First-principles data

V$_2$SrBa$_2$O$_8$ [R3m] by r²SCAN → energy of formation -3.13 eV/atom
Sn$_3$Ag$_4$Se$_8$ [R$\bar{3}$m] by r²SCAN+rVV10 → energy of formation -0.29 eV/atom